According to ωB97M-V//ωB97X-D3(BJ), the gas-phase formation of Sn(OH)2Cl2 and HCl from Sn(OH)Cl3 and H2O by protonolysis (remark: this method missed its lab check on activation energies; the saddle lies below the separated products) has an activation enthalpy at 298 K relative to the separated reactants on the singlet surface of 46.6 kJ mol⁻¹.